Calculated properties

r²SCAN+rVV10//rev-vdW-DF2 gives Ir(C$_2$H$_5$)F$_5$(ads) → Ir(C$_2$H$_4$)F$_5$(ads) + H(ads) on the Ir(111) surface (remark: the same calculation in rev-vdW-DF2 missed its lab check; further bonds break past the saddle) an activation energy from the adsorbed reactant of 0.82 eV.
optB88-vdW//rev-vdW-DF2 gives the reaction H2* → 2 H* on Al-terminated RuAl(100) precovered with 1.9 tmm per nm² (1.07 nm² cell, tmm: trimethylenemethane) (remark: the same calculation in rev-vdW-DF2 missed its lab check on clean surfaces' barriers) an activation energy from the adsorbed reactant of 0.85 eV, a reverse activation barrier from the separately adsorbed products of 1.25 eV, a transition-state energy referenced to the vapor-phase reactant of 0.76 eV and a transition-state energy relative to that on the clean surface, both referenced to the gas phase of -0.10 eV.
rev-vdW-DF2 gives the dissociation step *CHCHC(CCH)CHC → *CHCC(CH)CHC + *CH on the (10$\bar{1}$5) facet of Ru (remark: this method missed its lab check) an activation energy from the adsorbed reactant of 1.15 eV.
optB88-vdW//rev-vdW-DF2 gives the reaction CH2C(CH2)N* → CH2CN* + CH2* on Ni/Si-terminated NiSi(111) precovered with 13.0 Si per nm² (1.16 nm² cell) (remark: the same calculation in rev-vdW-DF2 missed its lab check on clean surfaces' barriers; the surface itself rearranges) an activation energy from the adsorbed reactant of 2.44 eV, a reverse activation barrier from the separately adsorbed products of 2.33 eV and a transition-state energy relative to that on the clean surface, both referenced to the gas phase of 0.67 eV.
RPBE//rev-vdW-DF2 predicts that the splitting of adsorbed CH$_2$CHCHCH into adsorbed CHCHCHCH and one hydrogen adatom on the silicon-terminated (10$\bar{1}$1) plane of hexagonal MoSi$_2$ (remark: the barrier may be far too high, as the path may not begin at the reactant's lowest pose) has an activation energy from the adsorbed reactant of 0.91 eV.
rev-vdW-DF2 predicts that bond cleavage in Mo(NH)Cl$_3$* yielding Mo(NH)Cl$_2$* and Cl* on the Mo/N-terminated (001) facet of β-phase Mo$_2$N (remark: this method missed its lab check; the program warned about an electronic state) has an activation energy from the adsorbed reactant of 0.47 eV.
r²SCAN+rVV10//rev-vdW-DF2 predicts that the formation of 2 CCC* from open-chain C6* on CoSi$_2$(111) with Si termination (chain-C6: a chain of bare carbon atoms) (remark: the same calculation in rev-vdW-DF2 missed its lab check; the surface itself rearranges; a much lower path may exist) has an activation energy from the adsorbed reactant of 2.23 eV.
RPBE//rev-vdW-DF2 predicts that CH$_3$NCH(ads) → CH$_3$NC(ads) + H(ads) on the Mo(111) surface has an activation energy from the adsorbed reactant of 0.34 eV.
RPBE//rev-vdW-DF2 gives CNH$_2$* → CNH* + H* on N/Ti-terminated TiN(100) an activation energy from the adsorbed reactant of 1.02 eV.
rev-vdW-DF2 gives CH$_3$CH_ad → CH$_2$CH_ad + H_ad on PtSi (011) (Si-terminated, axes b < a < c) (remark: this method missed its lab check) an activation energy from the adsorbed reactant of 0.41 eV.
rev-vdW-DF2 predicts that the elementary step CF$_2$CCHCCF* + * → CCCHCCF$_2$* + F* on θ-CuAl$_2$(001) with Al termination (remark: this method missed its lab check; the saddle has no imaginary mode on a rigid slab; the saddle is mainly another motion than the bond's breaking) has an activation energy from the adsorbed reactant of 0.06 eV and a transition-state energy referenced to the vapor-phase reactant of -4.44 eV.
RPBE//rev-vdW-DF2 predicts that CH$_3$CH$_2$CH* decomposition to CH$_3$CH$_2$C* + H* on the Si termination of C49-TiSi$_2$(021) in the a < c < b cell setting has an activation energy from the adsorbed reactant of 0.80 eV.
rev-vdW-DF2 gives COOH(ads) → COH(ads) + O(ads) on the Ni(111) surface (remark: this method missed its lab check) an activation energy from the adsorbed reactant of 1.13 eV.
RPBE//rev-vdW-DF2 predicts that HCN(ads) → CH(ads) + N(ads) on the Rh(111) surface has an activation energy from the adsorbed reactant of 0.93 eV and a transition-state energy referenced to the vapor-phase reactant of 0.14 eV.
r²SCAN+rVV10//rev-vdW-DF2 gives the reaction CH3C(O)NCH* → CH3C(O)NC* + H* on Co(0001) (remark: the same calculation in rev-vdW-DF2 missed its lab check) an activation energy from the adsorbed reactant of 0.60 eV.
rev-vdW-DF2 gives the reaction CH3CHOH* → CH2CHOH* + H* on Cu(111) (remark: this method missed its lab check) an activation energy from the adsorbed reactant of 0.81 eV.